* Sn_Ni substitution at the Σ3 (112)[1-10] STGB in CsCl-type NiAl, with 1.24 solute atoms per square nanometre: RPBE (remark: not checked against measurements) lowest segregation energy relative to the same kind of site in bulk NiAl (negative if bound) -0.67 eV